Computed values

The (11-20) face of LaCo2 in P6/mmm (d_slab = 5.8 Å) was studied in HISS (remark: doubtful: the cells may be in different spin or electronic states, so their differences needn't come from the stated change), where its net spin moment equals 0.98 μ_B/atom.
Within HSE03, the (110) surface of ScZrRuFe in F-43m (11.1 Å film) is found to have a net spin moment of 0.46 μ_B/atom.
Within DFT (r2SCAN), the (0001) surface of Mn3Sn in P63/mmc (8.5 Å film) is found to have a net spin moment of 2.45 μ_B/atom.
The (10-10) face of Nb2RuCo3 in P63/mmc (d_slab = 8.2 Å) was studied in hybrid DFT (HSE06), where its net spin moment equals 0.99 μ_B/atom.
The (311) surface of L12 MnNi3 in Pm-3m (4.2 Å film) was studied in vdW-DF, where its net spin moment equals 1.35 μ_B/atom.
Within hybrid DFT (HSE06), Co2Pt3 in I4/mmm is found to have a net spin moment of 1.06 μ_B/atom.
A (110) film of VNi5 (about 9 Å thick ({311} on the underlying cubic axes), with Co for the outermost Ni) was studied in DFT-PBEsol (remark: doubtful), where its net spin moment equals 0.31 μ_B/atom.
The (11-20) face of MoRu2Co in P-6m2 (d_slab = 5.4 Å) was studied in r2SCAN+rVV10, where its net spin moment equals 0.94 μ_B/atom.
The (100) face of CrCo3 in I4/mmm (d_slab = 3.5 Å) was studied in hybrid DFT (HSE06), where its net spin moment equals 2.54 μ_B/atom.
Within DFT (r2SCAN), SmAgPb in P63mc is found to have a net spin moment of 1.91 μ_B/atom.
The (010) face of USi in Pnma (d_slab = 3.5 Å) was studied in BEEF-vdW, where its net spin moment equals 1.50 μ_B/atom.
Within hybrid DFT (HSE06), the (100) face of InMnF3 in Ama2 (d_slab = 8.1 Å) (remark: not the ground state) is found to have a net spin moment of 1.00 μ_B/atom.
Within DFT (r2SCAN), the (11-20) face of KMnSbI6 in P312 (d_slab = 3.8 Å) is found to have a net spin moment of 0.56 μ_B/atom.
Within DFT-PBEsol, Fe4IrAl5 in P4/mmm is found to have a net spin moment of 0.25 μ_B/atom.
The (110) face of Co3PdNi2 in P4/mmm (d_slab = 3.5 Å) was studied in hybrid DFT (HSE06) (remark: doubtful: the cells may be in different spin or electronic states, so their differences needn't come from the stated change), where its net spin moment equals 1.38 μ_B/atom.
Within hybrid DFT (HSE06), the (11-20) surface of Rh2CoAl in P3m1 (6.7 Å film) is found to have a net spin moment of 0.73 μ_B/atom.